half-Heusler LiInGe (space group F-43m, cubic)
functional: PBEsol
E_f: -0.26 eV/atom

BaCaTi2O6 (space group Pm)
functional: r2SCAN
remark: doubtful: it includes the strain energy of another functional's geometry
E_f: -3.38 eV/atom

ordered Si0.5Ge0.5O2 (space group P2_1, monoclinic)
functional: MACE-MPA-0 (machine-learned potential)
E_f: -2.37 eV/atom

triclinic KGdMo2O8
functional: PBE+U
E_f: -2.58 eV/atom

Co3Cu2Si (cobalt copper silicide) (space group P4_332, cubic)
functional: PBE
E_f: 0.01 eV/atom

Ga6AlSb7 (gallium aluminum antimonide) (space group R3, rhombohedral)
functional: PBE
E_f: -0.17 eV/atom

TaTiC2 (tantalum titanium carbide) (space group P4/mmm, tetragonal)
functional: r2SCAN
remark: doubtful: it includes the strain energy of another functional's geometry
E_f: -0.94 eV/atom

Li2HgGeO4 (space group C222_1, orthorhombic)
functional: PBEsol
E_f: -1.58 eV/atom

CaNi4PbSi2 (space group P-6m2)
functional: PBEsol
E_f: -0.37 eV/atom

BaPbSn2O6 (space group P4/mmm)
functional: vdW-DF-C09
remark: doubtful: it includes the strain energy of another functional's geometry
E_f: -1.96 eV/atom

Ag2BiSbO6 (space group R3, rhombohedral)
functional: MACE-MPA-0 (machine-learned potential)
remark: doubtful: it relaxed to a cell whose proportions differ from the given one's by over 8%
E_f: -0.96 eV/atom

Sn2HfZrO6 (space group P4/mmm)
functional: SevenNet-l3i5 (machine-learned potential)
E_f: -2.35 eV/atom

CuFeZr2O6 (copper iron zirconium oxide) (space group R3, rhombohedral)
functional: PBE
E_f: -2.24 eV/atom

Ga4Al2PAs5 (space group Cm, monoclinic)
functional: r2SCAN
remark: doubtful: it includes the strain energy of another functional's geometry
E_f: -0.52 eV/atom

Te2MoO9 (space group Cmmm)
functional: PBE
E_f: -1.13 eV/atom

Pb3Si2C (space group I-4m2, tetragonal)
functional: PW91
E_f: 0.85 eV/atom

MoReS3Se (space group P3m1, trigonal)
functional: MACE-MPA-0 (machine-learned potential)
remark: doubtful: it includes the strain energy of another functional's geometry
E_f: -0.51 eV/atom

Li2RhGa intermetallic (space group F-43m, cubic)
functional: r2SCAN
E_f: -0.49 eV/atom

Sr2BiTaO6 (strontium bismuth tantalum oxide) (space group P2_1/c, monoclinic)
functional: vdW-DF-C09
E_f: -2.75 eV/atom

ordered NaTa0.5Nb0.5O3 (space group Fm-3m, cubic)
functional: WC
E_f: -2.61 eV/atom

KMgBi intermetallic (space group P4/nmm, tetragonal)
functional: PBEsol
E_f: -0.50 eV/atom

GdYPt2Sn2 (space group R3m)
functional: PET-OMat-S (machine-learned potential)
E_f: -1.01 eV/atom

ordered Cd0.75Hg0.25Se0.5Te0.5 (space group P3m1, trigonal)
functional: PBE
E_f: -0.46 eV/atom

LiCuHBr (space group R3m, rhombohedral)
functional: PBE
E_f: -0.46 eV/atom

Mn2Rh3Ga2As (manganese rhodium gallium arsenide) (space group Pbam, orthorhombic)
functional: PBE
E_f: -0.36 eV/atom

ordered Ta0.5Nb0.5Ge2 (space group F222, orthorhombic)
functional: LDA
remark: doubtful: it includes the strain energy of another functional's geometry
E_f: -0.32 eV/atom

Cs5RbI6 (cesium rubidium iodide) (space group P2/m, monoclinic)
functional: WC
E_f: -1.93 eV/atom

In2GaBi3 intermetallic (space group Imm2, orthorhombic)
functional: PET-MAD-S 1.6 (machine-learned potential)
E_f: -0.07 eV/atom

CdMnSSe (space group Cm)
functional: r2SCAN
remark: doubtful: it includes the strain energy of another functional's geometry
E_f: -0.88 eV/atom

Hf2ZrNbO8 (hafnium zirconium niobium oxide) (space group Pmm2, orthorhombic)
functional: PBE
E_f: -3.19 eV/atom

Sc2BiAlO6 (space group R3)
functional: PBEsol
remark: doubtful: it includes the strain energy of another functional's geometry
E_f: -2.86 eV/atom

NiZn2V6O18 (nickel zinc vanadium oxide) (space group P-1, triclinic)
functional: PBE+U
E_f: -2.16 eV/atom